Calculations on As on Si's site in beta-Si3N4 [P63/m] (charge 0, spin 1/2, about Cs symmetry, nucleus: Si with 4 N at 1.68 to 1.73 Å, 3.02 Å from the atom with the most spin, mean of 2 alike) with DD-PBE0 on HSE06 geometries (remark: this charge is never the stable one; the isotropic part lacks core polarization) yield an A_iso(²⁹Si) of -18.9 MHz and an A_dip(²⁹Si) (A∥ = A_iso + 2A_dip) of -3.33 MHz.
With r²SCAN+rVV10, we obtain for Si(nPr)(OMe)3 adsorbed on bare Ru(0001) (non-dissociative adsorption, θ = 0.63 nm⁻²) (remark: this method missed its lab check) an adsorption energy, defined as E(adsorbate/surface) − E(surface) − E(free adsorbate) of -1.93 eV.
With PBEsol ΔSCF on r²SCAN+rVV10 geometries, we obtain for a C atom (in C2H6NSn; bonded to 3 H and N, and to Ti of the surface) of reacted Sn(NMe2)4 (split into C2H6NSn (on Si and Ti), 2 × C2H6N (on Ti) and C2H6N (on Si)) on bare C54-TiSi2(001) (coverage 0.64 per nm²) (remark: not checked against measurements; the thin slab distorts; the surface is metastable, as it has a lower form; other products may be lower) a C 1s core-electron binding energy shift (ΔCEBE) relative to C attached to 3 H and one N in gaseous TDMASn, corrected by adding the work function of the surface without adsorbates of -1.37 eV.
With scalar-relativistic MP2, we obtain for a neutral C atom interacting with a neutral Mn atom in vacuum (spin treatment: unrestricted, state: lowest found) (remark: unlike r2SCAN's) a net unpaired electron count at an internuclear distance of 0.7 Å of 1, a net unpaired electron count at an internuclear distance of 0.9 Å of 1, a net unpaired electron count at an internuclear distance of 1 Å of 1, a net unpaired electron count at an internuclear distance of 1.3 Å of 1 and a net unpaired electron count at an internuclear distance of 1.4 Å of 1.